Computed values

crystal, system, method, remark, result
isolated neutral Se–Sr diatomic system, "lowest electronic state found, relative to the separate atoms", scalar-relativistic MP2, not checked against measurements, pair interaction energy at an interatomic distance of 1.5 Å 24.40 eV; pair interaction energy at an interatomic distance of 1.6 Å 16.46 eV; pair interaction energy at an interatomic distance of 1.8 Å 6.223 eV; pair interaction energy at an interatomic distance of 2 Å 0.817 eV; pair interaction energy at an interatomic distance of 2.2 Å -1.783 eV; pair interaction energy at an interatomic distance of 2.4 Å -2.819 eV
an isolated pair of neutral Fe atoms, "lowest electronic state found, relative to the separate atoms", scalar-relativistic CCSD(T), "not checked against measurements; less sure, as one determinant describes the pair poorly", pair interaction energy at an interatomic distance of 1.6 Å 2.556 eV; pair interaction energy at an interatomic distance of 1.8 Å 0.723 eV; pair interaction energy at an interatomic distance of 2 Å -0.272 eV
an isolated pair of neutral Cl and Ni atoms, "lowest electronic state found, relative to the separate atoms", scalar-relativistic ωB97M-V, not checked against measurements, pair interaction energy at an interatomic distance of 1.1 Å 35.68 eV; pair interaction energy at an interatomic distance of 1.2 Å 21.57 eV; pair interaction energy at an interatomic distance of 1.3 Å 12.27 eV; pair interaction energy at an interatomic distance of 1.4 Å 6.126 eV; pair interaction energy at an interatomic distance of 1.5 Å 2.104 eV; pair interaction energy at an interatomic distance of 1.6 Å -0.476 eV
isolated neutral Ba–Au diatomic system, "lowest electronic state found, relative to the separate atoms", scalar-relativistic ωB97M-V, not checked against measurements, pair interaction energy at an interatomic distance of 1.5 Å 38.72 eV; pair interaction energy at an interatomic distance of 1.6 Å 25.07 eV; pair interaction energy at an interatomic distance of 1.8 Å 10.16 eV; pair interaction energy at an interatomic distance of 2 Å 3.365 eV; pair interaction energy at an interatomic distance of 2.2 Å 0.180 eV; pair interaction energy at an interatomic distance of 2.4 Å -1.347 eV
isolated neutral Cd–Te diatomic system, "lowest electronic state found, relative to the separate atoms", scalar-relativistic Hartree-Fock, not checked against measurements, pair interaction energy at an interatomic distance of 0.35 Å 9272.5 eV; pair interaction energy at an interatomic distance of 0.4 Å 6452.8 eV; pair interaction energy at an interatomic distance of 0.45 Å 4693.9 eV; pair interaction energy at an interatomic distance of 0.5 Å 3498.0 eV; pair interaction energy at an interatomic distance of 0.6 Å 1994.7 eV; pair interaction energy at an interatomic distance of 0.7 Å 1161.7 eV
isolated neutral Fe–Ba diatomic system, "lowest electronic state found, relative to the separate atoms", scalar-relativistic ωB97M-V, not checked against measurements, pair interaction energy at an interatomic distance of 2.2 Å 0.866 eV
an isolated pair of neutral Na and Xe atoms, "lowest electronic state found, relative to the separate atoms", scalar-relativistic CCSD(T), not checked against measurements, pair interaction energy at an interatomic distance of 1.2 Å 51.10 eV; pair interaction energy at an interatomic distance of 1.3 Å 36.91 eV; pair interaction energy at an interatomic distance of 1.4 Å 27.13 eV; pair interaction energy at an interatomic distance of 1.5 Å 20.03 eV; pair interaction energy at an interatomic distance of 1.6 Å 14.74 eV; pair interaction energy at an interatomic distance of 1.8 Å 7.848 eV
an isolated pair of neutral B and N atoms, "lowest electronic state found, relative to the separate atoms", scalar-relativistic CCSD(T), not checked against measurements, pair interaction energy at an interatomic distance of 0.3 Å 377.6 eV; pair interaction energy at an interatomic distance of 0.35 Å 263.6 eV; pair interaction energy at an interatomic distance of 0.4 Å 191.8 eV; pair interaction energy at an interatomic distance of 0.45 Å 144.5 eV; pair interaction energy at an interatomic distance of 0.5 Å 111.6 eV; pair interaction energy at an interatomic distance of 0.6 Å 67.26 eV
isolated neutral Ne–Br diatomic system, "lowest electronic state found, relative to the separate atoms", scalar-relativistic ωB97M-V, not checked against measurements, pair interaction energy at an interatomic distance of 1 Å 56.48 eV; pair interaction energy at an interatomic distance of 1.1 Å 36.59 eV; pair interaction energy at an interatomic distance of 1.2 Å 24.60 eV; pair interaction energy at an interatomic distance of 1.3 Å 17.04 eV; pair interaction energy at an interatomic distance of 1.4 Å 11.98 eV; pair interaction energy at an interatomic distance of 1.5 Å 8.437 eV
isolated neutral P–Ge diatomic system, "lowest electronic state found, relative to the separate atoms", scalar-relativistic ωB97M-V, not checked against measurements, pair interaction energy at an interatomic distance of 1.8 Å -2.123 eV; pair interaction energy at an interatomic distance of 2 Å -3.159 eV
isolated neutral H–Fe diatomic system, "lowest electronic state found, relative to the separate atoms", scalar-relativistic ωB97M-V, not checked against measurements, pair interaction energy at an interatomic distance of 0.25 Å 394.3 eV; pair interaction energy at an interatomic distance of 0.3 Å 259.3 eV; pair interaction energy at an interatomic distance of 0.35 Å 174.9 eV; pair interaction energy at an interatomic distance of 0.4 Å 120.8 eV; pair interaction energy at an interatomic distance of 0.45 Å 85.30 eV; pair interaction energy at an interatomic distance of 0.5 Å 61.40 eV
isolated neutral He–Y diatomic system, "lowest electronic state found, relative to the separate atoms", scalar-relativistic PBE0, not checked against measurements, pair interaction energy at an interatomic distance of 0.07 Å 9326.8 eV; pair interaction energy at an interatomic distance of 0.1 Å 5461.3 eV; pair interaction energy at an interatomic distance of 0.125 Å 3792.4 eV; pair interaction energy at an interatomic distance of 0.15 Å 2750.6 eV; pair interaction energy at an interatomic distance of 0.2 Å 1591.2 eV; pair interaction energy at an interatomic distance of 0.25 Å 1020.0 eV
isolated neutral Ca–Ag diatomic system, "lowest electronic state found, relative to the separate atoms", scalar-relativistic LDA, not checked against measurements, pair interaction energy at an interatomic distance of 0.6 Å 948.6 eV; pair interaction energy at an interatomic distance of 0.7 Å 545.1 eV; pair interaction energy at an interatomic distance of 0.8 Å 319.1 eV; pair interaction energy at an interatomic distance of 0.9 Å 194.6 eV; pair interaction energy at an interatomic distance of 1 Å 122.9 eV; pair interaction energy at an interatomic distance of 1.1 Å 79.30 eV
isolated neutral Ne–Pd diatomic system, "lowest electronic state found, relative to the separate atoms", scalar-relativistic PBE0, not checked against measurements, pair interaction energy at an interatomic distance of 0.5 Å 907.9 eV; pair interaction energy at an interatomic distance of 0.6 Å 501.4 eV; pair interaction energy at an interatomic distance of 0.7 Å 293.9 eV; pair interaction energy at an interatomic distance of 0.8 Å 180.6 eV; pair interaction energy at an interatomic distance of 0.9 Å 113.9 eV; pair interaction energy at an interatomic distance of 1 Å 72.30 eV
an isolated pair of neutral Mo and Pd atoms, "lowest electronic state found, relative to the separate atoms", scalar-relativistic CCSD(T), not checked against measurements, pair interaction energy at an interatomic distance of 1 Å 193.9 eV; pair interaction energy at an interatomic distance of 1.1 Å 119.1 eV; pair interaction energy at an interatomic distance of 1.2 Å 73.54 eV; pair interaction energy at an interatomic distance of 1.3 Å 45.15 eV; pair interaction energy at an interatomic distance of 1.4 Å 27.47 eV; pair interaction energy at an interatomic distance of 1.5 Å 16.54 eV
isolated neutral Cl–Ta diatomic system, "lowest electronic state found, relative to the separate atoms", scalar-relativistic r2SCAN, "not checked against measurements; lacks spin-orbit coupling, which matters here", pair interaction energy at an interatomic distance of 1 Å 129.8 eV; pair interaction energy at an interatomic distance of 1.1 Å 83.66 eV; pair interaction energy at an interatomic distance of 1.2 Å 53.38 eV; pair interaction energy at an interatomic distance of 1.3 Å 33.19 eV; pair interaction energy at an interatomic distance of 1.4 Å 19.90 eV; pair interaction energy at an interatomic distance of 1.5 Å 11.01 eV